DFT results

crystal	system	method	remark	result
amorphous ternary oxide containing indium and zinc in a mole ratio of 2 to 1	O atom (bonded to 4 In at 2.13 to 2.41 Å) (the higher in coupling of 2 such), defect-free, quenched sample 7	r2SCAN	such values missed their lab check; a learned potential made the glass	C_Q(¹⁷O) 1.87 MHz; quadrupole asymmetry parameter η 0.51
amorphous ternary oxide containing indium and gallium in a mole ratio of 1 to 2	O atom (bonded to 2 In and 1 Ga at 1.86 to 2.35 Å), defect-free, quenched sample 4	HSE06 on r2SCAN geometries	such values missed their lab check; a learned potential made the glass	C_Q(¹⁷O) 4.38 MHz
amorphous ternary oxide containing indium and gallium in a mole ratio of 1 to 5	O atom (bonded to 3 Ga at 1.81 to 1.94 Å) (the lower in coupling of 2 such), defect-free, quenched sample 3	HSE06 on r2SCAN geometries	such values missed their lab check; a learned potential made the glass	C_Q(¹⁷O) 4.32 MHz
amorphous In-Ga-Zn oxide (In:Ga:Zn = 1:4:1)	O atom (bonded to 2 Ga and 1 Zn at 1.86 to 1.89 Å), defect-free, quenched sample 5	r2SCAN	such values missed their lab check; a learned potential made the glass	C_Q(¹⁷O) 4.96 MHz; quadrupole asymmetry parameter η 0.80
amorphous mixed oxide of indium, gallium and zinc in the atomic proportions 3:2:1	O atom (bonded to 2 In and 1 Ga at 1.80 to 2.19 Å), defect-free, quenched sample 8	HSE06 on r2SCAN geometries	such values missed their lab check; a learned potential made the glass	C_Q(¹⁷O) 5.05 MHz
amorphous ternary oxide containing gallium and zinc in a mole ratio of 1 to 5	O atom (bonded to 1 Ga and 3 Zn; 2.86 Å from the defect) at an O vacancy holding one H (charge +1; as H on metal; the missing O was bonded to 4 Zn; nearest metals Zn at 1.9 Å, Zn at 2.0 Å, Zn at 2.0 Å, Zn at 2.4 Å and Zn at 3.1 Å)	HSE06 on r2SCAN geometries	such values missed their lab check; a learned potential made the glass	C_Q(¹⁷O) 3.41 MHz
amorphous ternary oxide containing indium and gallium in a mole ratio of 1 to 1	O atom (bonded to 1 In and 2 Ga; 1.57 Å from the defect) at interstitial H (charge +1; as a hydroxyl; nearest metals Ga at 2.3 Å, Ga at 2.4 Å, Ga at 2.7 Å, Ga at 2.8 Å and In at 2.9 Å)	r2SCAN	such values missed their lab check; a learned potential made the glass	C_Q(¹⁷O) 3.35 MHz; quadrupole asymmetry parameter η 0.34
amorphous mixed oxide of indium, gallium and zinc in the atomic proportions 1:2:1	O atom (bonded to 2 In and 1 Zn; 3.49 Å from the defect) at an O vacancy (charge 0; the missing O was bonded to 2 In and 1 Ga; nearest metals Zn at 1.5 Å, Ga at 1.8 Å, In at 2.2 Å, In at 2.4 Å and In at 3.7 Å)	HSE06 on r2SCAN geometries	such values missed their lab check; a learned potential made the glass	C_Q(¹⁷O) -4.09 MHz
amorphous mixed oxide of indium, gallium and zinc in the atomic proportions 2:3:1	O atom (bonded to 1 In and 2 Ga; to 1 In, 2 Ga and 1 Zn without the defect; 2.37 Å from the defect) at an O vacancy (charge +2; the missing O was bonded to 1 In and 2 Ga; nearest metals In at 1.9 Å, Ga at 2.5 Å, Ga at 2.6 Å, Ga at 3.0 Å and Ga at 3.3 Å)	r2SCAN	such values missed their lab check; a learned potential made the glass	C_Q(¹⁷O) 4.37 MHz; quadrupole asymmetry parameter η 0.86
amorphous mixed oxide of indium, gallium and zinc in the atomic proportions 2:1:3	O atom (bonded to 2 In and 2 Zn; 3.98 Å from the defect) at an O vacancy (charge +2; the missing O was bonded to 2 In and 2 Zn; nearest metals Zn at 1.8 Å, In at 2.6 Å, Zn at 2.6 Å, In at 2.7 Å and In at 3.4 Å)	r2SCAN	such values missed their lab check; a learned potential made the glass; includes a lasting rearrangement of the glass	C_Q(¹⁷O) -2.30 MHz; quadrupole asymmetry parameter η 0.70
amorphous In-Ga-Zn oxide (In:Ga:Zn = 1:3:6)	O atom (bonded to 1 Ga and 3 Zn; 3.09 Å from the defect) (the higher in coupling of 2 such) at an O vacancy (charge 0; the missing O was bonded to 1 Ga and 3 Zn; nearest metals Zn at 1.4 Å, Ga at 1.6 Å, Zn at 2.4 Å, Zn at 2.6 Å and Zn at 3.3 Å)	r2SCAN	such values missed their lab check; a learned potential made the glass; includes a lasting rearrangement of the glass	C_Q(¹⁷O) 3.00 MHz; quadrupole asymmetry parameter η 0.20
amorphous ternary oxide containing gallium and zinc in a mole ratio of 2 to 1	O atom (bonded to 1 Ga and 2 Zn; 3.47 Å from the defect) at interstitial H (charge -1; as H on metal; nearest metals Ga at 1.6 Å, Ga at 3.3 Å, Ga at 3.4 Å, Ga at 3.5 Å and Ga at 3.5 Å)	r2SCAN	such values missed their lab check; a learned potential made the glass; usually not the lowest form at this charge	C_Q(¹⁷O) 5.31 MHz; quadrupole asymmetry parameter η 0.65
amorphous In-Ga-Zn oxide (In:Ga:Zn = 1:3:2)	O atom (bonded to 1 In and 2 Ga; 3.40 Å from the defect) at an O vacancy (charge 0; the missing O was bonded to 1 In, 2 Ga and 1 Zn; nearest metals In at 1.6 Å, Ga at 2.0 Å, Zn at 2.1 Å, Ga at 2.2 Å and Zn at 3.6 Å)	LAK on r2SCAN geometries	such values missed their lab check; a learned potential made the glass	C_Q(¹⁷O) 4.49 MHz
a-InGaZnO4 cooled at a rate of 3 × 10¹² K/s	O atom (bonded to 1 In, 2 Ga and 1 Zn; 2.96 Å from the defect) at interstitial H (charge -1; as H on metal; nearest metals Zn at 1.6 Å, Ga at 1.7 Å, Zn at 3.0 Å, Ga at 3.2 Å and In at 3.3 Å)	HSE06 on r2SCAN geometries	such values missed their lab check; a learned potential made the glass; usually not the lowest form at this charge	C_Q(¹⁷O) 2.83 MHz
amorphous ternary oxide containing gallium and zinc in a mole ratio of 1 to 2	O atom (bonded to 2 Ga and 1 Zn at 1.86 to 1.97 Å), defect-free, quenched sample 5	r2SCAN	such values missed their lab check; a learned potential made the glass	C_Q(¹⁷O) 4.77 MHz; quadrupole asymmetry parameter η 0.24
amorphous ternary oxide containing indium and gallium in a mole ratio of 3 to 1	O atom (bonded to 1 In and 2 Ga; 2.32 Å from the defect) at interstitial H (charge -1; as H on metal; nearest metals In at 1.8 Å, In at 2.3 Å, Ga at 2.4 Å, Ga at 2.6 Å and Ga at 2.9 Å)	HSE06 on r2SCAN geometries	such values missed their lab check; a learned potential made the glass; it may ionize in a larger cell; usually not the lowest form at this charge	C_Q(¹⁷O) 5.92 MHz
amorphous mixed oxide of indium, gallium and zinc in the atomic proportions 5:1:6	O atom (bonded to 2 In and 2 Zn; 3.75 Å from the defect) at an O vacancy with one H 2.5 Å away (charge -1; as H on metal; the missing O was bonded to 2 In and 2 Zn; the metals nearest to the vacant site are In at 1.6 Å, In at 1.9 Å, In at 2.5 Å, Zn at 2.5 Å and Zn at 2.8 Å)	LAK on r2SCAN geometries	such values missed their lab check; a learned potential made the glass; it may ionize in a larger cell; metals trap two of the electrons, and in HSE06 such forms are almost never as stable as charge +1; includes a lasting rearrangement of the glass	C_Q(¹⁷O) 2.80 MHz
amorphous In2O3	O atom (bonded to 4 In at 2.20 to 2.25 Å), defect-free, quenched sample 7	r2SCAN	such values missed their lab check; a learned potential made the glass; the sign means little, as η is near 1	C_Q(¹⁷O) -1.46 MHz; quadrupole asymmetry parameter η 0.99
amorphous ternary oxide containing gallium and zinc in a mole ratio of 5 to 1	O atom (bonded to 3 Ga; 2.62 Å from the defect) at interstitial H (charge -1; as a hydroxyl; nearest metals Zn at 2.5 Å, Ga at 2.5 Å, Zn at 2.6 Å, Ga at 2.8 Å and Ga at 3.0 Å)	HSE06 on r2SCAN geometries	such values missed their lab check; a learned potential made the glass; metals trap two of the electrons	C_Q(¹⁷O) 5.32 MHz
amorphous In-Ga-Zn oxide (In:Ga:Zn = 1:1:4)	O atom (bonded to 1 In and 3 Zn; 3.95 Å from the defect) at interstitial H (charge +1; as a hydroxyl; nearest metals Zn at 2.3 Å, Ga at 2.6 Å, Ga at 2.7 Å, In at 2.9 Å and Zn at 2.9 Å)	r2SCAN	such values missed their lab check; a learned potential made the glass	C_Q(¹⁷O) 2.73 MHz; quadrupole asymmetry parameter η 0.03
amorphous ternary oxide containing gallium and zinc in a mole ratio of 1 to 1	O atom (bonded to 2 Ga and 1 Zn; 2.68 Å from the defect) at interstitial H (charge -1; as a hydroxyl; nearest metals Zn at 2.4 Å, Ga at 2.4 Å, Zn at 2.4 Å, Zn at 2.6 Å and Ga at 3.2 Å)	LAK on r2SCAN geometries	such values missed their lab check; a learned potential made the glass; metals trap two of the electrons; includes a lasting rearrangement of the glass	C_Q(¹⁷O) 4.70 MHz
Ga2O3 with an amorphous structure	O atom (bonded to 3 Ga; 3.09 Å from the defect) (the higher in coupling of 2 such) at interstitial H (charge -1; as a hydroxyl; nearest metals Ga at 2.4 Å, Ga at 2.5 Å, Ga at 2.7 Å, Ga at 2.9 Å and Ga at 3.2 Å)	LAK on r2SCAN geometries	such values missed their lab check; a learned potential made the glass; metals trap two of the electrons; includes a lasting rearrangement of the glass	C_Q(¹⁷O) 5.50 MHz
amorphous In-Ga-Zn oxide (In:Ga:Zn = 2:1:2)	O atom (bonded to 3 In; 3.08 Å from the defect) at an O vacancy holding two H (charge +2; as one H on metal and a hydroxyl; the missing O was bonded to 3 In and 1 Zn; nearest metals Zn at 1.9 Å, In at 2.1 Å, In at 2.2 Å, Ga at 3.7 Å and In at 3.8 Å)	LAK on r2SCAN geometries	such values missed their lab check; a learned potential made the glass; the sign means little, as η is near 1	C_Q(¹⁷O) -3.29 MHz
amorphous In-Zn oxide (In:Zn = 5:1)	O atom (bonded to 4 In; 3.46 Å from the defect) at an O vacancy (charge +2; the missing O was bonded to 3 In; nearest metals In at 2.3 Å, In at 2.5 Å, In at 2.8 Å, In at 3.2 Å and In at 3.2 Å)	LAK on r2SCAN geometries	such values missed their lab check; a learned potential made the glass	C_Q(¹⁷O) 1.25 MHz
amorphous ternary oxide containing indium and gallium in a mole ratio of 2 to 1	O atom (bonded to 1 In and 2 Ga; 2.86 Å from the defect) at an O vacancy holding one H (charge +1; as H on metal; the missing O was bonded to 2 In and 1 Ga; nearest metals Ga at 1.9 Å, In at 2.1 Å, In at 2.7 Å, In at 3.3 Å and In at 3.5 Å)	r2SCAN	such values missed their lab check; a learned potential made the glass	C_Q(¹⁷O) 5.03 MHz; quadrupole asymmetry parameter η 0.46
amorphous ternary oxide containing indium and zinc in a mole ratio of 1 to 1	O atom (bonded to 1 In and 3 Zn; 2.95 Å from the defect) at interstitial H (charge -1; as H on metal; nearest metals Zn at 1.6 Å, In at 2.0 Å, In at 2.7 Å, Zn at 2.7 Å and Zn at 2.8 Å)	HSE06 on r2SCAN geometries	such values missed their lab check; a learned potential made the glass; usually not the lowest form at this charge; includes a lasting rearrangement of the glass	C_Q(¹⁷O) -1.65 MHz
amorphous In-Zn oxide (In:Zn = 1:2)	O atom (bonded to 1 In and 3 Zn; 3.95 Å from the defect) at interstitial H (charge -1; as a hydroxyl; nearest metals Zn at 2.7 Å, In at 2.7 Å, Zn at 2.8 Å, Zn at 3.1 Å and Zn at 3.1 Å)	r2SCAN	such values missed their lab check; a learned potential made the glass; it may ionize in a larger cell; metals trap two of the electrons, and in HSE06 such forms are almost never as stable as charge +1; includes a lasting rearrangement of the glass	C_Q(¹⁷O) -1.94 MHz; quadrupole asymmetry parameter η 0.58